{"compound": "monoclinic PbGeO₄", "space_group": "P2₁/c", "method": "MACE-MPA-0 (machine-learned potential)", "remark": "doubtful: the cell and its end members may not have kept one structure", "enthalpy of mixing ΔH_mix from the Pa3̄ end members PbO₂ and GeO₂ [meV per atom]": 17.61}